DFT results

hexagonal Au1 C2 Ge1 Hf4 (No. 187), ε_biax = -3% in the (0001) plane
functional: hybrid DFT (HSE06)
mean atomic volume: 15.5 A^3/atom

Rh4Co5Ni (P-6m2), +2% uniaxial strain along [11-20]
functional: DFT-PBEsol
mean atomic volume: 12.0 A^3/atom